Simulation summary

AuZnGe (space group F-43m) was studied in r2SCAN meta-GGA, where its nearest neighbours (Au–Ge) equals 2.63 Å and its nearest neighbours (Au–Zn) equals 2.63 Å.